Simulation summary

| compound | symmetry | system | functional | remark | result |
|---|---|---|---|---|---|
| amorphous 3:1:1 indium-gallium-zinc oxide | - | O atom (neighbours In at 2.08 Å (which has 4 O), In at 2.26 Å (4 O), In at 2.26 Å (6 O); 2.29 Å from the defect) at an O vacancy (charge 0; the missing O was bonded to 4 In; nearest metals In at 1.8 Å, In at 1.9 Å, In at 2.3 Å, In at 2.8 Å and Zn at 3.8 Å) | LAK ΔSCF on r²SCAN geometries | not checked against measurements; a learned potential made the glass; the structure isn't a minimum in HSE06; includes a lasting rearrangement of the glass | EB(O 1s) − ⟨EB(O 1s, defect-free film)⟩ -0.63 eV |
| gaseous Ir(acac)(cod) | - | name: (acetylacetonato)(1,5-cyclooctadiene)iridium | G0W0@ωB97X-D3(BJ)//ωB97X-D3(BJ) | not checked against measurements | binding energy of occupied level 1, counted from the highest, with levels of like energy grouped 6.9 eV; binding energy of occupied level 2, counted from the highest, with levels of like energy grouped 7.5 eV; binding energy of occupied level 3, counted from the highest, with levels of like energy grouped 8.1 eV; binding energy of occupied level 4, counted from the highest, with levels of like energy grouped 8.2 eV; binding energy of occupied level 5, counted from the highest, with levels of like energy grouped 9.0 eV; binding energy of occupied level 6, counted from the highest, with levels of like energy grouped 9.2 eV |
| one Fe atom on free-standing graphene with a six-atom hole (one ring) whose 6 rim atoms each carry one H | - | - | r²SCAN+rVV10 | this method missed its lab check; the top is a crossing of two electronic states | ETS (through-sheet penetration, free atom = 0) -0.08 eV; transition-state energy for passing through the sheet, relative to an adatom on the pristine sheet 0.59 eV |
| dititanium nitride | P42/mnm | decohesion between adjacent (001) planes, anti-rutile-type structure, cut between atomic planes 1.51 Å apart, with Ti and N outermost on both sides | r2SCAN | r2SCAN probably overstates the clean faces' magnetism | maximum local magnetic moment at a rigid opening of 1.05 Å 0.13 Bohr magnetons; maximum local magnetic moment at a rigid opening of 1.4 Å 0.24 Bohr magnetons; maximum local magnetic moment at a rigid opening of 1.9 Å 0.38 Bohr magnetons; maximum local magnetic moment at a rigid opening of 2.6 Å 0.55 Bohr magnetons; maximum local magnetic moment at a rigid opening of 3.6 Å 0.58 Bohr magnetons; maximum atomic moment m_max in the large-separation limit of rigid cleavage 0.58 Bohr magnetons |
| the reaction Co(CO)2* → Co(CO)* + CO* on Co(0001) | - | - | harmonic transition-state theory on r²SCAN+rVV10//rev-vdW-DF2 | the same calculation in rev-vdW-DF2 missed its lab check on barriers; a ligand is bound by another atom than usual | base-10 logarithm of the per-site reverse rate constant in s⁻¹ at 300 °C and unit coverages 12.2 |
| interstitial O atom in the vicinity of the a-HfO2/a-In2O3 interface | - | 2.5 Å past interface 1 into the amorphous HfO2, for q = +2 bound to 2 Hf + 1 O, for q = -2 bound to 3 Hf, EF at the a-In2O3 valence-band edge, reference O2 molecules | HISS | one site in one model; includes a wider rearrangement of the stack; the defect moves or rebonds away from this site; not converged with the cell's size; its depth differs with its charge; not checked against measurements | defect formation energy in charge state -2 3.32 eV |
| bare GaN(10-10) | - | ordered monolayer of the carboxylic acid C19H38O2 (R-COOH → RCOO* + H*, R = octadecyl, H* on a surface anion), 3.04 molecules per nm², 1 per cell | r²SCAN+rVV10 on rev-vdW-DF2 geometries | not checked against measurements | energy of reaction per attached molecule starting from the unfunctionalised substrate and the gas (negative if downhill) -5.08 eV |
| hydroxylated ZnO (wurtzite) (0001), 5.6 bridging OH/nm^2 | - | reaction O-H* + Ga(NMe2)3 → O-Ga(NMe2)2* + HNMe2 (first ligand exchange), surface cell area 1.08 nm² | HSE06-D3(BJ)//r²SCAN+rVV10 | r2SCAN+rVV10 missed its lab check on barriers; a higher saddle may lie on the way; a more strongly bound state lies off this path; the polar slab has an unscreened field | activation barrier relative to the adsorbed state 0.71 eV |
| the aqueous cleavage of the Si-Si bond of SiH(OH)2-SiH3 (a cluster model of silicon) by HF2⁻ with NH4⁺ | - | 3 further explicit waters, etchant at 1 mol/L, its parts already together, associative path | PBE0-D3(BJ)/SMD//B3LYP-D4 | this method missed its lab check; the change with temperature is unreliable | log10 of the pseudo-first-order Eyring rate constant per bond in s⁻¹ at 80 °C and 1 mol/L preassociated etchant 2.5 |
| Cl diffusion along the coincidence interface of Cu(111) with Al-terminated wurtzite AlN(0001) | - | lattices matched 13:9 by surface cells, in-plane rotation 13.9°, AlN lattice strained to fit by -2.2% and -2.2% | RPBE | the same calculation in r2SCAN missed its lab check; an idealized interface; may depend on the cell's width | migration barrier of the Cl_Cu–V_Cu complex in the [-101] direction 1.17 eV; migration barrier of the Cl_Cu–V_Cu complex in the [1-21] direction 1.17 eV |
| a 6-atom Sn cluster on monolayer h-BN | - | lowest form found, unreacted with the surface | HSE06+D3(BJ)//r²SCAN+rVV10 | the same calculation in r2SCAN+rVV10 missed its lab check | island binding energy per atom with respect to well-separated adatoms (> 0 if bound) 2.19 eV; per-atom atomization energy of the supported cluster, to free atoms and the bare surface 2.78 eV; reaction energy for dissociation into adsorbed fragments of 4 and 2 atoms 3.57 eV |
| an extra Ca atom in amorphous Zr2Al2O7 | - | Fermi level at mid-gap | r2SCAN | not checked against measurements; a learned potential made the glass | minimum-energy charge state q 2 e |
| indium arsenide | F-43m | shear plane (110), shear direction [001], remaining stresses zero | r2SCAN | - | smallest indium–arsenic separation at maximum stress between atoms that were neighbours at zero strain 2.61 Å; longest In-As distance at maximum stress among pairs that are neighbours in the undeformed lattice 2.81 Å |
| F on O's site in amorphous In-Ga oxide (In:Ga = 1:2) | - | at an O site originally bonded to Ga at 1.78 Å, In at 2.05 Å, In at 2.12 Å | HSE06 (relaxed in HSE06) | a learned potential made the glass; not checked against measurements; one site in one model | Fermi level, counted upwards from the conduction band minimum, at which the ion takes two electrons and parts into a neutral O vacancy and a distant ion (charge +1) 0.21 eV |
| amorphous WO3 | - | reaction W-O + H2O → W-OH + H-O of one molecule with one W-O bond, at one 1.83 Å bond picked as typical, with the attacked W bonded to 6 O, and the leaving O to 2 W at an angle of 112° to the bond | PBE0-D3(BJ) on r²SCAN+rVV10 geometries | not checked against measurements; a learned potential made the glass; other bonds change too; its cells are open ones, with large voids; the search is unsure in glasses with a metal | energy of the molecular precursor state relative to the gas-phase molecule plus the empty glass -1.21 eV |
| gallium phosphide | - | complex formed by tellurium substituting for phosphorus and a gallium-site vacancy (TeP–VGa), lowest-energy structure taken separately for each charge | HSE06 | the spin is unsure; not checked against measurements | lowest eigenvalue of the elastic dipole tensor in charge state 0 (positive for lattice expansion) 0.3 eV; intermediate eigenvalue of the elastic dipole tensor in charge state 0 (positive for lattice expansion) 1.6 eV; highest principal component of the elastic dipole tensor, P_max (charge state 0, positive for expansion of the host) 4.7 eV |
| amorphous 5:1:6 indium-gallium-zinc oxide | - | In atom (bonded to 5 O; to 6 O without the defect; 2.47 Å from the defect) at an O vacancy holding one H (charge +1; as H on metal; the missing O was bonded to 2 In and 2 Zn; nearest metals Zn at 1.7 Å, In at 2.0 Å, In at 2.6 Å, Zn at 2.8 Å and Zn at 3.0 Å) | r2SCAN | such values missed their lab check, which had only other elements; a learned potential made the glass | indium-115 quadrupolar coupling C_Q 219 MHz; η (EFG) 0.43 |
| individual H atom on the (0001) surface of Hf | - | - | r²SCAN+rVV10 | not checked against measurements; the slab's magnetism may be an artefact | adatom adsorption energy E_ads (gas-phase atom as zero, negative if bound) -3.631 eV |
| reaction Cu(hfac)(cod)* → Cu(cyclo[CCH2CH2CHCHCH2CH2CH])(hfac)* + H* on Al-terminated θ-CuAl2(001) precovered with 3.8 CH3 per nm² | - | 1.83 nm² cell, cod: 1,5-cyclooctadiene, hfac: hexafluoroacetylacetonate | harmonic transition-state theory on r²SCAN+rVV10//rev-vdW-DF2 | the same calculation in rev-vdW-DF2 missed its lab check on clean surfaces' barriers; the surface itself rearranges; a bond is so stretched that an adsorbate may be little more than its pieces; an adsorbed state may be short-lived; it may split as it lands; the search may have missed a lower arrangement of the layer; the barrier may be too low, as DFT didn't follow the whole path; may be too fast, as any rise to the separated fragments isn't counted | log10 of the rate constant of the forward reaction in s⁻¹ at 200 °C 0.1; log10 of the rate constant of the forward reaction in s⁻¹ at 300 °C 2.2; log10 of the rate constant of the forward reaction in s⁻¹ at 400 °C 3.7 |
| a-GeSe2 | - | reaction Se-Se + CH3OH → Se-OCH3 + H-Se of one molecule with one Se-Se bond, chosen typical bond 2.35 Å, attacked Se 1×Se + 1×Ge, leaving Se 1×Se + 1×Ge at 100° to the bond | PBE0-D3(BJ) on r²SCAN+rVV10 geometries | a learned potential made the glass; the highest of 2 saddles | calculated band gap Eg at Γ for the transition structure 2.49 eV |
| step CH3CH2OH* → CH2CH2OH* + H* on COD-precovered Ru(0001) (1.3 COD/nm²) | - | 1.59 nm² cell, cod: 1,5-cyclooctadiene | optB88-vdW//rev-vdW-DF2 | not checked against measurements | ΔE of reaction with adsorbates at infinite separation 0.00 eV |
| reaction NiCp2* → Ni(Cp)* + (Cp)* on Ni/Si-terminated NiSi(111) precovered with 2.6 H per nm² | - | 1.54 nm² surface supercell | RPBE//rev-vdW-DF2 | any barrier to entering the layer is left out; DFT didn't follow the whole path | apparent activation energy relative to the gas-phase reactant 1.31 eV |
| amorphous In-Ga-O with In:Ga = 1:1 | - | O atom (bonded to 2 In and 1 Ga at 1.81 to 2.10 Å), non-defective cell, melt-quench realization 7 | LAK on r²SCAN geometries | such values missed their lab check; a learned potential made the glass | oxygen-17 quadrupolar coupling C_Q 4.57 MHz |
| MoP | P-6m2 | interstitial Ge | optB86b-vdW on r²SCAN geometries | not checked against measurements; it pushes an atom of P off its site | E_sol(Ge) vs. bulk Ge 5.72 eV |